Calculated properties

crystal & space group & case & functional & remark & result \\
\hline
bare Si(111), with adatoms and rest atoms (2×2) & - & O atom (in C2H4O2; bonded to C, and to Si of the surface) of reacted acetic acid (inserted into a surface Si-Si bond), coverage 0.65 per nm² & HSE06 ΔSCF on r2SCAN+rVV10 geometries & the real surface's full reconstruction is left out; other products may be lower & BE(O 1s) relative to E$_{vac}$ of the surface prior to adsorption (single-line experimental calibration) 536.10 eV \\
isolated slab with 6 metal-atom layers built from bulk P21/c HfO$_{2}$ in the (111) orientation & - & bare, doped with 2 N for O and 1 O vacancy per 49 Å² cell, dopants in the outermost cation layer & LDA on r2SCAN+rVV10 geometries & the same calculation in r2SCAN+rVV10 missed its lab check & segregation energy relative to the middle of the film (negative if favorable) -0.637 eV per N \\
In-Ga-O in the amorphous phase (In:Ga at. ratio 2:1) & - & O atom (of a hydroxyl; neighbours In at 2.23 Å (which has 6 O), In at 2.26 Å (5 O); H at 0.971 Å; 0.97 Å from the defect) at interstitial H (charge +1; as a hydroxyl; nearest metals In at 2.6 Å, In at 2.6 Å, In at 2.8 Å, Ga at 2.8 Å and Ga at 3.0 Å) & HSE06 ΔSCF on r2SCAN geometries & a learned potential made the glass; without the cell's charged background, about 0.2 eV higher per unit of positive charge & E$_{B}$(O 1s) − ⟨E$_{B}$(O 1s, defect-free film)⟩ 1.24 eV \\
volume diffusion of Au in fcc Ir & - & - & r2SCAN & this method missed its lab check & relative stability of substitutional Au (energy above the lowest-energy Au state there) 0.00 eV; E(Au_Ir + V_Ir pair) − E(most stable Au state there) 1.33 eV \\
NbB$_{2}$ & P6/mmm & V_Nb–F complex, 1 B neighboring F, with off-lattice displacement of host B & r2SCAN & not checked against measurements; the real crystal is probably full of vacancies, unlike this ideal one & binding energy E$_{b}$ between the vacancy and the F interstitial (zero-point vibrations omitted, positive if binding is favourable) 3.37 eV; ZPE-corrected binding energy of interstitial fluorine to the vacancy (positive for attraction) 3.37 eV \\
borophosphosilicate glass (BPSG) with 3 B and 2 P atoms per 14 Si atoms (Si$_{28}$B$_{6}$P$_{4}$O$_{75}$ cell) & - & reaction P-O + HCl → P-Cl + H-O of one molecule with one P-O bond, single bond site chosen for a low-lying transition state (P–O, 1.56 Å), P attacked with 4 O bonded, O leaving with 1 P and 1 Si bonded at 134° to the bond, in the final (product) state & r2SCAN+rVV10 & the glass is a bond-switching model & P(attacked)–O(leaving) distance 2.87 angstrom; d(P–Cl) between the attacked atom and the Cl from the molecule 2.01 angstrom; separation of the migrating hydrogen from the molecule-derived chlorine 2.92 angstrom; distance between the leaving O and the transferred H 0.97 angstrom \\
chlorinated α-Al2O3(0001), with 5.1 terminal Cl and 5.1 bridging OH per nm² & - & recoil ejection of Cl from the surface, T = 0 K, cell area A = 1.37 nm², outward recoil ⊥ surface, outermost Cl bound to 1 surface Al & PBEsol on r2SCAN geometries & not checked against measurements & vertical dissociation energy for removing a neutral chlorine atom at fixed geometry 5.51 eV \\
amorphous SiO$_{2}$ surface carrying 4.1 × 10¹⁴ OH/cm² & - & band of the skeletal bend at Si bonded to C and three O (mixed with the symmetric Si-O stretch of O bonded to two Si; the higher in wavenumber of 2 such; one mode per cell) at the reacting site after the step O-H* + SiPh(OMe)3 → O-SiPh(OMe)2* + MeOH, in-plane cell area of 1.5 nm² & PBEsol & such values missed their lab check in r2SCAN+rVV10; one small patch, and a learned potential made the glass; the product may have lower forms; less sure, as it couples to atoms that were held & wave number (harmonic) 744 1/cm \\
vapor-phase conversion of RhH(PF$_{3}$)$_{3}$ into RhH$_{2}$(NH$_{2}$)(PF$_{3}$)$_{3}$ via NH$_{3}$ oxidative addition & - & - & ωB97X-D3(BJ) & - & entropy of activation at 298 K and 1 bar (singlet pathway, from separated reactants) -146.7 J/(mol K); ΔZPE‡ (singlet, relative to separated reactants) -2.6 kJ/mol \\
Zr & P6$_{3}$/mmc & substitutional La atom & r2SCAN & not checked against measurements & heat of solution of La from bulk lanthanum 0.78 eV \\
adsorbate-free Pt (111) facet & - & Si atom (bonded to N and 3 C) of intact adsorbed SiMe3(NMe2), surface coverage 0.94 nm⁻² & r2SCAN ΔSCF on r2SCAN+rVV10 geometries & not checked against measurements & core-level Si 2p3/2 binding-energy shift (relative to Si bonded to N and 3 C in gaseous SiMe3(NMe2), after adding the adsorbate-free surface's work function) 0.51 eV; initial-state part of the Si 2p3/2 shift (relative to Si bonded to N and 3 C in gaseous SiMe3(NMe2), after adding the adsorbate-free surface's work function) 2.27 eV; final-state (screening) part of the Si 2p3/2 shift (relative to Si bonded to N and 3 C in gaseous SiMe3(NMe2), after adding the adsorbate-free surface's work function) -1.76 eV \\
adsorbate-free β-Si$_{3}$N$_{4}$(0001) & - & Cl atom (bonded to Si of the surface; one of 2 alike) of reacted Cl2 (split into 2 × Cl (on Si)), surface coverage 0.67 nm⁻² & PBEsol ΔSCF on r2SCAN+rVV10 geometries & its lab check passed, but had no case like this; the surface is metastable, as it has a lower form; other products may be lower & BE(Cl 2p3/2) relative to E$_{vac}$ of the surface prior to adsorption (single-line experimental calibration) 204.40 eV \\
YAl$_{3}$N$_{4}$ & Cm & Ag atom occupying an Al lattice site, ordered-alloy cell, site 2a, N coordination number 4, mean interatomic distance to these N atoms 1.96 Å & HSE06 & - & Ag–N nearest-neighbour bond length for charge -1 2.22 angstrom; displacement of Ag from the lattice site in charge state -1 0.07 angstrom; Ag–N nearest-neighbour bond length for charge -2 2.27 angstrom; displacement of Ag from the lattice site in charge state -2 0.14 angstrom \\
MoO$_{2}$Br$_{2}$(ads) → MoOBr$_{2}$(ads) + O(ads) on Mo$_{3}$Si(110) (Si termination, Mo precoverage 17.7 nm⁻²) & - & in-plane cell area 1.35 nm² & RPBE//rev-vdW-DF2 & the barrier may be too high, as the path starts above the reactants' lowest state & TS energy vs. gas-phase reactant -5.12 eV \\
4H-SiC & - & interstitial Si, 4H polytype, charge +1, spin 1/2, about C1 symmetry, nucleus: Si with 3 C at 1.84 to 1.86 Å and 6 Si at 2.31 to 2.36 Å, part of the defect, 2.36 Å from the atom with the most spin & DD-PBE0 on HSE06 geometries & this charge is never the stable one; probably depends on the cell's size; sensitive to the k-mesh; the isotropic part lacks core polarization & isotropic part of the ²⁹Si hyperfine tensor -19.8 MHz; ²⁹Si anisotropic HFCC A$_{aniso}$ (A∥ = A$_{iso}$ + 2A_aniso) -2.77 MHz \\
Ni$_{2}$Al$_{3}$ & P$\bar{3}$m1 & Re atom occupying a Ni lattice site, chemical potentials bounded by the elemental phases or spontaneous vacancy formation, competing compounds not considered & r2SCAN & not checked against measurements & dissolution energy of Re from bulk Re (Ni-rich) 2.37 eV; dissolution energy of Re from bulk Re (Al-rich) 0.77 eV \\
MgO & - & Ni atom occupying a Mg lattice site, net magnetization 2 μB (q = 0), 1 μB (q = -1) & HISS & such values missed their lab check & vertical emission energy for radiative capture of an electron by the defect in charge state 0 0.24 eV; vertical excitation energy from the defect level to the CBM, initial charge state -1 3.21 eV; vertical optical emission energy, defect to valence band, charge -1 before capture 4.60 eV; Franck-Condon photoionization energy for hole release from charge 0 7.57 eV \\
Ni(111) with 1.2 I per nm² on its terrace & - & etch step *Ni + *I → NiI(g) (the Ni is an adatom, and takes I from the terrace), 0.83 nm² cell & rev-vdW-DF2//r2SCAN+rVV10 & not checked against measurements & energy of reaction to the adsorbed products, desorption energy not included 0.00 eV; E$_{rxn}$ to the adsorbed product (lowest-energy configuration found) -0.11 eV \\
the reaction Ru(acac)(CO)2* → Ru(CO)2* + acac* on Ru(10-15) & - & acac: acetylacetonate & harmonic transition-state theory on optB88-vdW//rev-vdW-DF2 & the same calculation in rev-vdW-DF2 missed its lab check on barriers; the barrier may be too low, as DFT didn't follow the whole path & decadic logarithm of the forward rate coefficient in s⁻¹ at 200 °C 9.5; decadic logarithm of the forward rate coefficient in s⁻¹ at 300 °C 10.1; decadic logarithm of the forward rate coefficient in s⁻¹ at 400 °C 10.5; log₁₀(k_−1/s⁻¹), reverse step, per site with θ = 1 for each reacting adsorbate, T = 300 °C 6.4 \\
ordered Hf$_{0.5}$Zr$_{0.5}$O$_{2}$ & Pc & C–Ta defect pair (C$_{\mathrm{O}}$–Ta$_{\mathrm{Hf}}$), polar orthorhombic phase, Hf and Zr in alternate (001) planes, charge 0, spin 1/2, on the O site with 2 Hf and 1 Zr at a mean 2.11 Å, about C1 symmetry, nucleus: Hf with 6 O at 2.05 to 2.25 Å and 1 C at 2.23 Å, 2.23 Å from the atom with the most spin & HSE06 & this charge is never the stable one & net spin within the atom's Voronoi cell 0.004 electrons; N$_{d}$↑ − N$_{d}$↓ in the atom's PAW sphere 0.001 electrons \\
oxygen interstitial near the heterointerface of an amorphous Al$_{2}$O$_{3}$ film on amorphous InGaZn$_{4}$O$_{7}$ & - & 0.3 Å into the amorphous Al2O3 from interface 2, bonded to 3 Al at charge 0, bonded to 3 Al at charge -2, Fermi level at the VBM of amorphous InGaZn4O7, against O2 molecules & HISS & one site in one model; the defect moves or rebonds away from this site; not checked against measurements & defect formation energy E$_{f}$ for q = 0 0.59 eV \\
ordered AlSb$_{0.5}$As$_{0.5}$ & P$\bar{4}$m2 & Cd atom occupying an Al lattice site, ordered alloy, under the most favorable growth conditions for the defect, Δμ_Cd = 0 eV and Δμ_Al = -0.32 eV relative to the elemental phases & r2SCAN+rVV10 with HSE06 band edges & not checked against measurements & E$_{form}$ at the VBM (q = -1) 1.34 eV; formation energy for E$_{F}$ in the middle of the band gap 0.68 eV \\
α-AlF$_{3}$(01$\bar{1}$2) at its sixfold-coordinated site & - & vacancy left by removing a top Al atom (originally bonded to 6 F) and 3 F, surface area of 1.92 nm² per cell & ωB97M-V//r2SCAN+rVV10 & not checked against measurements & change in energy once the other metal atoms can change sites -0.46 eV \\
rutile TiO2 & P42/mnm & Ru on Ti's site, charge +3, spin 1/2, about Cs symmetry, nucleus: O with 3 Ti at 1.88 to 1.99 Å, 5.45 Å from the atom with the most spin, mean of 4 alike & r2SCAN on HSE06 geometries & in a test radical the isotropic part was over 25% off the all-electron value & ¹⁷O Fermi contact term -1.82 MHz; ¹⁷O dipolar hyperfine coupling T (A∥ = a$_{iso}$ + 2T) -0.21 MHz \\